formula	space group	case	method	specific surface energy [J/m2]
(010)-oriented FeCoB surface	Ima2, #46	10.0 Å thick	DFT-PBEsol	3.59